With r2SCAN+rVV10, we obtain for a C atom (in a molecule with no bond to the surface; bonded to 2 H and 2 C; C-C 1.52 to 1.53 Å) of intact adsorbed BuPO3H2 on α-cristobalite SiO2(101) with 4.9 single silanols per nm² (coverage 0.61 per nm²) a shortest bond length C-H of 1.09 Å, a longest bond length C-H of 1.10 Å and a height above the adsorbate-free surface's top heavy atom of 3.3 Å.